[RPBE] In3PAs2 in Imm2: volume = 29.9 Å³ per atom